First-principles data

When Mg1 O2 (space group Pa-3) (-1.5% uniaxial deformation along [001]) is calculated with AM05, the E(ε) − E(0) is 1.629 meV/atom and the σ_uniaxial (tensile > 0) is -3.386 GPa.
We ran BLYP on YAlF6 (space group Fm-3m) (-3% biaxial strain in the (001) plane) and found that its E(ε) − E(0) is 24.33 meV/atom and its mean biaxial stress (tension positive) is -8.539 GPa.
When S1 Zn1 (space group P63mc) (under biaxial strain of +1% in the (0001) plane) is calculated with SevenNet-0 (machine-learned potential), the E(ε) − E(0) is 1.770 meV/atom and the mean biaxial stress (tension positive) is 1.380 GPa.
We ran MACE-MPA-0 (machine-learned potential) on Ca1 H1 Mg1 P1 (space group R-3m) (under biaxial strain of +1% in the (11-20) plane) and found that its E(ε) − E(0) is 1.052 meV/atom and its mean biaxial stress (tension positive) is 0.887 GPa.
When GeSi3 (space group P-4m2) (+1.6% uniaxial strain along [100]) is calculated with Tersoff (force field), the E(ε) − E(0) is 2.334 meV/atom and the σ_uniaxial (tensile > 0) is 2.283 GPa.
We ran r2SCAN on Al2 S5 Se1 Zn3 (space group R3) (under biaxial strain of -0.5% in the (0001) plane) and found that its E(ε) − E(0) is 0.349 meV/atom and its mean biaxial stress (tension positive) is -0.536 GPa.
We ran PET-MAD-S 1.6 (machine-learned potential) on Ge2STe (space group Cm) (-1% biaxial strain in the (001) plane) (remark: doubtful: it relaxed to a cell whose proportions differ from the given one's by over 8%) and found that its E(ε) − E(0) is 0.814 meV/atom and its mean biaxial stress (tension positive) is -0.536 GPa.
We ran HISS on Al1 Nb1 Ru2 (space group Fm-3m) (+1.5% uniaxial deformation along [111]) and found that its E(ε) − E(0) is 4.027 meV/atom and its σ_uniaxial (tensile > 0) is 5.953 GPa.
We ran r2SCAN on ordered Ga0.5Al0.5N (space group Pmc21) (under biaxial strain of -2% in the (001) plane) and found that its E(ε) − E(0) is 13.54 meV/atom and its mean biaxial stress (tension positive) is -10.05 GPa.
We ran PBEsol on Y6WO12 (space group R-3) (+1.5% biaxial strain in the (11-20) plane) and found that its E(ε) − E(0) is 4.556 meV/atom and its mean biaxial stress (tension positive) is 3.611 GPa.
We ran r²SCAN+SOC on Al1 Ga1 Ge2 Ta8 (space group P422) (under biaxial strain of +1.2% in the (001) plane) (remark: doubtful) and found that its E(ε) − E(0) is 5.808 meV/atom.
When A15 Ta3Au (under biaxial strain of -0.5% in the (001) plane) is calculated with EAM (force field), the E(ε) − E(0) is 0.919 meV/atom and the mean biaxial stress (tension positive) is -1.563 GPa.